Computed values

According to LDA, AlInSb2 (F-43m) has a V/N of 30.7 Å^3/atom.